Computed values

| Formula | System | Method | Remark | Result |
|---|---|---|---|---|
| NiSi (MnP-type), (111) twin boundary, Al on Si site | on the most open Si site of the GB, 1 solute/1.14 nm² | r2SCAN | not checked against measurements | segregation energy from substitutional solution in the NiSi bulk (negative when the solute is bound) 0.14 eV |
| Cu substituting for Si at the coincidence interface of Pnma NiSi(010) with Ta-terminated WC-type TaN(0001) | A = 1.42 nm² per solute, coincidence lattice of 5:19 surface meshes, azimuthal rotation 7.4°, TaN strained by 3.5% and -3% | r2SCAN | not checked against measurements; an idealized interface, with no sites tried inside the TaN | E_seg at the most stable segregation site, relative to a substitutional site in bulk NiSi (negative if bound) -0.91 eV |